SrPbCl₄ (space group P4/mmm) by optB88-vdW -> orientationally averaged effective hole mass (harmonic average) 1.412 m_0, isotropic shear modulus μ (Hill approximation) 12.35 GPa, Young's modulus E in the Hill approximation 33.46 GPa, C11 54.30 GPa, C12 37.93 GPa
HgTlAlSeTe3 (space group P1) by DFT-r2SCAN -> orientationally averaged effective hole mass (harmonic average) 0.247 m_0
NaAgLiRhH₆ (space group F4̄3m) by r2SCAN+D3(BJ)-ATM -> orientationally averaged effective hole mass (harmonic average) 0.939 m_0, highest Γ-point phonon frequency of the simulation cell 2080 cm^-1
ordered In₀.₈Al₀.₂As (space group R3m) by DFT-r2SCAN -> orientationally averaged effective hole mass (harmonic average) 0.081 m_0
Cd₂Si₂PSbAs₂ (space group C2) by DFT-r2SCAN -> orientationally averaged effective hole mass (harmonic average) 0.160 m_0, highest Γ-point phonon frequency of the simulation cell 446.5 cm^-1, excess enthalpy over a mechanical mixture of C2 Cd₂Si₂PAs₃ and C2 Cd₂Si₂PSb₃ 9.219 meV per atom
Ge₂NiCl₆ (space group P3̄) by DFT (LDA) -> orientationally averaged effective hole mass (harmonic average) 1.608 m_0, maximum site-projected spin moment 1.401 μ_B
La₂ScAlO₆ (space group R3̄) by DFT-PBEsol (remark: doubtful) -> orientationally averaged effective hole mass (harmonic average) 1.012 m_0
KTl2InBr4 (space group P2/m) by DFT-r2SCAN (remark: doubtful) -> orientationally averaged effective hole mass (harmonic average) 0.373 m_0
TiSiC₂ (space group R3m) by DFT-PBEsol -> orientationally averaged effective hole mass (harmonic average) 1.370 m_0, isotropic shear modulus μ (Hill approximation) 64.44 GPa, Young's modulus E in the Hill approximation 173.6 GPa, C11 348.7 GPa, C12 112.8 GPa
Na2LiSe3 (space group Cm) by AK13 (remark: doubtful) -> orientationally averaged effective hole mass (harmonic average) 1.752 m_0
kesterite Ag₂ZnSiS₄ by DFT-PBEsol -> orientationally averaged effective hole mass (harmonic average) 0.915 m_0, isotropic shear modulus μ (Hill approximation) 21.09 GPa, Young's modulus E in the Hill approximation 57.76 GPa, C11 96.23 GPa, C12 66.34 GPa
RbKAgAs (space group P2₁/m) by DFT-PBEsol (remark: doubtful) -> orientationally averaged effective hole mass (harmonic average) 2.619 m_0
CsMgCuSe₂ (space group Cmme) by DFT-PBEsol (remark: doubtful) -> orientationally averaged effective hole mass (harmonic average) 0.932 m_0
ScPb2TaO6 (space group Amm2) by DFT-r2SCAN -> orientationally averaged effective hole mass (harmonic average) 0.616 m_0
CsMgAgSe₂ (space group Cmme) by DFT-r2SCAN -> orientationally averaged effective hole mass (harmonic average) 0.792 m_0
Rb₂Zn₂OSe₂ (space group C2/m) by DFT (LDA) -> orientationally averaged effective hole mass (harmonic average) 0.544 m_0
SnBeSeTe (space group P63mc) by DFT-PBEsol (remark: doubtful: the gap is so narrow that the bands may be inverted) -> orientationally averaged effective hole mass (harmonic average) 0.331 m_0
Cu₂CdGeTeSSe₂ (space group Cm) by DFT-HSE06 -> orientationally averaged effective hole mass (harmonic average) 0.258 m_0, excess enthalpy over a mechanical mixture of Fmm2 Cu₂CdGeS₂Se₂ and Fmm2 Cu₂CdGeTe₂Se₂ 1.595 meV per atom
ScSiTe3 (space group P-31m) by r2SCAN+rVV10 -> orientationally averaged effective hole mass (harmonic average) 0.301 m_0
InB₄N₅ (space group Imm2) by SCAN+rVV10 -> orientationally averaged effective hole mass (harmonic average) 1.013 m_0
HgCd3SeTe3 (space group P3m1) by TASK -> orientationally averaged effective hole mass (harmonic average) 0.228 m_0
LiYPtPb (space group F-43m) by DFT-PBEsol -> orientationally averaged effective hole mass (harmonic average) 0.219 m_0, isotropic shear modulus μ (Hill approximation) 46.96 GPa, Young's modulus E in the Hill approximation 120.8 GPa, C11 133.0 GPa, C12 75.07 GPa
Mg2Zn3SSe4 (space group Cm) by DFT (LDA) -> orientationally averaged effective hole mass (harmonic average) 0.342 m_0
Sr₃HgF₈ (space group Pm3̄m) by DFT-r2SCAN -> orientationally averaged effective hole mass (harmonic average) 2.661 m_0, isotropic shear modulus μ (Hill approximation) 30.08 GPa, Young's modulus E in the Hill approximation 80.42 GPa, highest Γ-point phonon frequency of the simulation cell 359.0 cm^-1, excess enthalpy over a mechanical mixture of Fm3̄m SrF₂ and Fm3̄m HgF₂ 8.007 meV per atom, ν (Hill average) 0.337
BaPb2O3 (space group Imma) by DFT-r2SCAN -> orientationally averaged effective hole mass (harmonic average) 0.756 m_0
YInSe₂S (space group Cc) by DFT-PBEsol -> orientationally averaged effective hole mass (harmonic average) 0.495 m_0, isotropic shear modulus μ (Hill approximation) 17.02 GPa, Young's modulus E in the Hill approximation 46.75 GPa, highest Γ-point phonon frequency of the simulation cell 302.8 cm^-1, excess enthalpy over a mechanical mixture of R3c YInSe₃ and R3c YInS₃ 1.046 meV per atom, ν (Hill average) 0.373
KNa₄CuO₂Se (space group P4/mmm) by DFT-PBEsol -> orientationally averaged effective hole mass (harmonic average) 1.733 m_0, isotropic shear modulus μ (Hill approximation) 16.99 GPa, Young's modulus E in the Hill approximation 43.89 GPa, C11 63.28 GPa, C12 16.96 GPa
Cs3RbPb4I12 (space group Pm) by DFT-r2SCAN (remark: doubtful) -> orientationally averaged effective hole mass (harmonic average) 0.962 m_0
Ca4B2O6BrCl (space group P3m1) by DFT-r2SCAN -> orientationally averaged effective hole mass (harmonic average) 1.361 m_0
GaAl₃As₃Bi (space group R3m) by DFT-PBEsol (remark: doubtful: the gap is so narrow that the bands may be inverted) -> orientationally averaged effective hole mass (harmonic average) 0.089 m_0
TiSnS4 (space group P3m1) by r2SCAN+rVV10 (remark: doubtful) -> orientationally averaged effective hole mass (harmonic average) 0.277 m_0
MgCd₅S₄TeSe (space group Cm) by DFT-r2SCAN (remark: doubtful) -> orientationally averaged effective hole mass (harmonic average) 0.450 m_0